{"compound": "alpha-GaN", "system": "Ca_Ga-S_N associate, charge +1, spin 1/2, about Cs symmetry, nucleus: Ga with 4 N at 1.90 to 2.02 Å, 2.02 Å from the atom with the most spin", "method": "r²SCAN on HSE06 geometries", "remark": "the isotropic part lacks core polarization; in a test radical the isotropic part was over 25% off the all-electron value", "⁶⁹Ga isotropic hyperfine coupling [MHz]": -63.0, "anisotropic part (A∥ − a_iso)/2 of the ⁶⁹Ga hyperfine interaction [MHz]": -2.26}